## a free-standing (101) film of 6 cation layers cut from tetragonal (P42/nmc) Hf0.5Zr0.5O2, indexed on a 3.6 × 3.6 × 5.2 Å cell, Hf and Zr in alternate planes, bare, doped with 1 La for Hf and 1 F for O per 45 Å² cell, dopants in the middle layers
r2SCAN+rVV10 results
remark: not checked against measurements; the doped film is only metastable
layer-resolved mean bond-vector change on doping, cation layer 1 from either surface, face-averaged: 0.15 angstrom
layer-resolved mean bond-vector change on doping, cation layer 2 from either surface, face-averaged: 0.14 angstrom
layer-resolved mean bond-vector change on doping, cation layer 3 from either surface, face-averaged: 0.21 angstrom

## vapor-phase conversion of SiHCl3 and SiH4 into SiH2Cl2 and SiH3Cl by exchange of ligands
PBE0-D3(BJ)//ωB97X-D3(BJ) results
remark: not checked against measurements
enthalpy change of the reaction at 298 K: 7.7 kJ mol⁻¹

## reaction Ni(tmeda)(C2H5)Cl* → Ni(tmeda)(C2H4)Cl* + H* on Ni(111), tmeda: tetramethylethylenediamine
harmonic transition-state theory on optB88-vdW//rev-vdW-DF2 results
remark: the same calculation in rev-vdW-DF2 missed its lab check on barriers
log10(kf/s⁻¹) at 200 °C: 7.1
log10(kf/s⁻¹) at 300 °C: 8.1
log10(kf/s⁻¹) at 400 °C: 8.8
log10 of the reverse rate constant in s⁻¹ at 300 °C, per site at unit coverages: 5.5

## low-density amorphous InGaZnO4 (5.53 g/cm³), O atom (bonded to 3 In and 1 Zn; 2.89 Å from the defect) at an O vacancy with one H 2.7 Å away (charge -1; as H on metal; the missing O was bonded to 1 Ga and 2 Zn; the metals nearest to the vacant site are Ga at 1.4 Å, Zn at 1.8 Å, Ga at 2.9 Å, Zn at 3.4 Å and Ga at 3.7 Å)
DFT (r2SCAN) results
remark: not checked against measurements; a learned potential made the glass; metals trap two of the electrons, and in HSE06 such forms are almost never as stable as charge +1; without the cell's charged background, about 0.2 eV higher per unit of positive charge; with the core hole its sign may differ
initial-state O 1s core-level binding energy shift relative to the O average in the defect-free film: -0.28 eV
initial-state O 1s core-level binding energy shift relative to the same atom in the defect-free structure: -0.19 eV

## mono-H-terminated Si(111), one H per top-layer Si, etch step (*Si)SiBr3 + Br(g) → *Si• + SiBr4(g) (Br• breaking the last Si-Si back bond; once the site has reacted with 2 HBr), simulation cell with a 1.15 nm² cross-section parallel to the surface
r2SCAN+rVV10 results
remark: without the halogen atom's spin-orbit coupling
zero-point contribution to the energy of the transition state above the separated reactants: -0.01 eV
zero-point correction to the adsorption energy before reaction: 0.01 eV
ZPVE correction to ΔE_rxn (separated products relative to separated reactants): 0.00 eV

## bilayer of HfSSe (Se-Hf-S from the bottom) on HfSSe (S-Hf-Se from the bottom) sliding from AbC AbC to AbC BcA stacking, site order: bottom to top, uppercase = anion
rev-vdW-DF2 results
remark: not checked against measurements; sensitive to the choice of valence shells
binding energy between the layers in AbC AbC stacking: 20.03 meV Å⁻²
sliding barrier out of AbC AbC stacking: 32.63 meV per unit cell
sliding barrier per area out of AbC AbC stacking: 2.790 meV Å⁻²
barrier for layer sliding away from the AbC BcA registry: 3.67 meV per unit cell
maximum restoring shear stress for interlayer sliding away from AbC AbC stacking: 528 MPa

## hydroxylated α-cristobalite SiO2(101) (single silanols, 4.9 OH/nm²), O atom (in C3H9O4Si; bonded to C and Si; accepting an H bond from O) of the adsorbed product of the step O-SiHMe(OEt)* + O3 → O-SiMe(OEt)(OOOH)* (earlier: SiHMe(OEt)2 binds at O-H and loses OEt as EtOH), at a coverage of 0.61/nm²
r2SCAN ΔSCF on r2SCAN+rVV10 geometries results
remark: its lab check passed, but had no case like this; the product may have lower forms
O 1s binding energy (referenced to the vacuum level of the adsorbate-free surface, calibrated to one measured line): 538.25 eV
XPS chemical shift of O 1s from the substrate component: 0.27 eV
initial-state contribution to the O 1s core-level shift relative to the substrate peak: 0.41 eV
O 1s final-state shift vs. the substrate line: -0.14 eV

## the gas-phase dissociative electron attachment e⁻ + WHEt5 → WEt5⁻ (rearranged) + H
PBE0-D3(BJ)//ωB97X-D3(BJ) results
remark: not checked against measurements
thermochemical threshold at 0 K: 1.25 eV

## MgO (magnesium oxide), Fe incorporated on the Mg sublattice (Fe_Mg), charge +2, spin 2, about D4h symmetry, nucleus: Mg with 6 O at 2.05 to 2.16 Å, 3.01 Å from the atom with the most spin, mean of 8 alike
DD-PBE0 on HSE06 geometries results
²⁵Mg NQCC: 2.42 MHz
atomic spin population (Voronoi partitioning): 0.000 electrons

## amorphous In-Ga-Zn oxide (In:Ga:Zn = 2:3:1), O vacancy holding one H (charge 0; as H on metal; the missing O was bonded to 1 In, 2 Ga and 1 Zn; nearest metals Ga at 1.8 Å, Ga at 2.2 Å, In at 2.4 Å, Zn at 2.9 Å and Ga at 3.6 Å)
DFT (r2SCAN) results
remark: not checked against measurements; a learned potential made the glass; it may ionize in a larger cell; this form is never the stable one in HSE06
rms width of the whole ESR spectrum from In, Ga and H hyperfine coupling: 117.0 mT
RMS field spread σB of the whole In, Ga and H EPR hyperfine pattern about its center of gravity (largest single-nucleus contribution excluded): 35.2 mT
spin participation number divided by the number of atoms in the cell (N ≈ 170): 0.049

## substitutional W on the Ni sublattice at the NiAl(110)/N-terminated wurtzite AlN(000-1) coincidence interface, 1 solute per 0.93 nm², 8:11 surface unit cell match, twist angle 12.4°, AlN strain 3.7% and -2.7%
DFT (PBEsol) results
remark: not checked against measurements; an idealized interface, with no sites tried inside the AlN
ΔE_seg for the lowest-energy segregation site, bulk NiAl substitutional reference (negative = attractive): -1.06 eV

## added fluorine atom in amorphous Ta50N32O18, saddle point that sets the percolation threshold energy in one cell, nearby Ta at 2.00, 2.12 and 2.19 Å, not ZPE-corrected
RPBE on rescaled r2SCAN geometries results
remark: not checked against measurements; a cell of the glass isn't fully settled; the settled glass's own saddles weren't calculated, which makes the barrier unsure; for H in metallic glasses such barriers are mostly above the measured ones; a learned potential made the glass
activation energy of permeability (per atom, from F2 gas): -1.29 eV
activation energy for diffusion: 2.76 eV

## wurtzite ZnO (P63mc), Ag on Zn's site next to Al on Zn's site, charge 0, C1 symmetry, local vibrational mode: the highest of 8, mainly a stretch of O-Al
RPBE at r2SCAN's lattice results
remark: its lab check passed, but had no case like this
ν_harm: 769 cm^-1

## monoclinic hafnia (P21/c), In–La complex (In_Hf–La_Hf), charge -1, spin 1/2, about C1 symmetry, nucleus: In with 6 O at 2.08 to 2.26 Å, part of the defect, 2.69 Å from the atom with the most spin
r2SCAN on HSE06 geometries results
remark: this charge is never the stable one
¹¹⁵In nuclear quadrupole coupling constant: -82.6 MHz
atomic spin population (Voronoi partitioning): -0.005 electrons

## 2D SiS (monolayer, SnS prototype), in a form with the cell's two metals shifted opposite ways, on the polar form's lattice
DFT (PBEsol) results
remark: not checked against measurements; the gap closes away from the polar form, so it's sensitive to the k-mesh; the gap closes, so it's sensitive to the k-mesh
energy difference ΔE relative to the polar phase: 368.38 meV per 4-atom cell

## β-silicon nitride, Mg incorporated on the Si sublattice (Mg_Si), defect charge of -2
HSE06 (partly with r2SCAN force constants) + T-matrix results
remark: not checked against measurements; the defect's scattering is probably a little low; a charged defect's resonance can depend on the cell's size; this method makes the pure crystal's conductivity far too high
f_res,min from the phonon scattering phase shifts, sharp or broad resonance: 6.6 THz